First-principles data

When zinc-blende ZnSe (space group F$\bar{4}$3m) is calculated with evGW@r2SCAN, the computed max. energy gap near E$_{F}$ is 2.675 eV and the computed HOMO-LUMO gap is 2.675 eV. As measured, it has a band gap of 2.6 eV (0 K).
We ran r2SCAN+SOC on Hf substituting for Cd in Cd2GeAs4 (space group Pnma) (1 in 8) (remark: doubtful: it includes the strain energy of another functional's geometry) and found that its substitution energy is 0.23 eV.